Formula	Space group	Case	Functional	Remark	Result	lab value
MgGaSiN3	Cc	+2% biaxial strain in the (001) plane	r2SCAN meta-GGA	-	mean atomic volume 11.2 A^3/atom	-
ScInGaAlAs4	Pm	pressure: 2 GPa	GLLB-SC	-	harmonic mean of the directional hole effective masses 0.195 m0	-
Ni2Ru2Al5Si3	Fmm2	-	PET-OMat-S (machine-learned potential)	-	heat of formation -0.42 eV/atom	-
C16H22Br6F2N2Si	P-1	-	SevenNet-l3i5+D3(BJ) (machine-learned potential)	-	bulk elastic modulus 11 GPa	-
C4H5N2O3P	P21/c	pressure: 3 GPa	DFT-LDA	-	average electron effective mass 2.13 m0	-
rocksalt YbAs	-	-	DFT (PBEsol)	-	volumetric mass density 9.170 g/cc	density = 8520 kg/m³ (NaCl structure, single crystal, X-ray lattice constants)
LaYCu2O4	P-3m1	-	WC	-	wavenumber of the lowest-lying optical phonon at the Brillouin zone centre (negative if imaginary) 35.64 1/cm	-
Ca3ScAu4	P4/mmm	-	r²SCAN-L	doubtful: it includes the strain energy of another functional's geometry	heat of formation -0.77 eV/atom	-